DFT results

CdBr2Cl4 (P2/m, No. 10) by DFT-PBE → volume 33 Å³/atom
Bi2YO3Cl3 (P21/m, No. 11) by DFT-HSE06 → theoretical least direct gap 4.38 eV
GaSr2Si3 (P3m1, No. 156) by DFT-PBEsol → density 4.04 g/cm³, states at Fermi level 0.36 per eV per atom
CaFe2P2 (I4/mmm) by DFT-r2SCAN → net moment 0.0 μB/atom
SnK2H2S3 (P1, No. 1) by DFT-r2SCAN → density 2.51 g/cm³, energy above competing phases 57 meV/atom, cohesive energy 3.08 eV/atom
InNiNb (F-43m, No. 216) by r2SCAN+rVV10 → density 8.45 g/cm³, energy above competing phases 65 meV/atom, cohesive energy 4.95 eV/atom
MgRbPO4 (Pna21, No. 33) by DFT-HSE06 → theoretical least direct gap 6.42 eV
TcScCaH6 (F-43m, No. 216) by DFT-r2SCAN → net moment 0.0 μB/atom
NbP3 (Pnma, No. 62) by DFT-r2SCAN → energy of formation -0.5 eV/atom
CuSr2Tl2O6 (I4/mmm, No. 139) by DFT-r2SCAN → net moment 0.0 μB/atom
PtRb2Cl4 (P4/mmm, No. 123) by r2SCAN+rVV10 → volume 31 Å³/atom
NaCl-type CaTe by DFT-r2SCAN → mean electron mass 0.38 m_e
TiGa2Ba3O8 (Pc, No. 7) by DFT-r2SCAN → volume 15 Å³/atom
TlCl (Cmcm, No. 63) by r2SCAN+rVV10 → static permittivity 20; vs expt.: TlCl (CsCl type (B2), Pm-3m): static permittivity = 32 (at 0.5-1 MHz)
beta-GaO2H by DFT-r2SCAN → largest coupling of a longitudinal thickness vibration 11.3 %, largest longitudinal piezoelectric strain coefficient 7.8 pC/N, largest longitudinal piezoelectric stress coefficient 2.01 C/m², largest transverse coefficient e31,f of a clamped film 1.09 C/m², largest longitudinal piezoelectric voltage coefficient 60.5 mV m/N, largest harvesting figure e31,f²/ε 13.0 GPa
AlIn2Mg2Li5 (R-3m, No. 166), wavelength: 300, thickness: 10 by PBEsol, from the optical spectrum → plasma energy of the free electrons 5.63 eV
NiLi2H2 (I4/mmm, No. 139) by DFT-r2SCAN (remark: the magnetic order is undecided) → net moment 0.0 μB/atom
GaMoB (Cmcm, No. 63) by a learned potential, Reuss's bound at 300 K, on a structure that the potential relaxed and DFT didn't → Reuss bulk modulus at 300 K by a learned potential 211 GPa
RhMgH (P4/mmm, No. 123) by DFT-r2SCAN → volume 11 Å³/atom
CaGe3 (Cmcm, No. 63) by DFT (LDA) → density 5.22 g/cm³, states at Fermi level 0.37 per eV per atom
Co2UPa (P213, No. 198) by DFT-r2SCAN → Fermi velocity 1.98 10⁵ m/s
Cs2MgSiCl6 (Fm-3m) by r2SCAN+rVV10 → density 3.29 g/cm³, energy above competing phases 169 meV/atom, cohesive energy 3.46 eV/atom
LaSr2N2Cl (P-3m1, No. 164) by DFT-r2SCAN → energy of formation -1.6 eV/atom
AlInNa2S4 (I-4, No. 82) by DFT-HSE06 → theoretical least direct gap 3.78 eV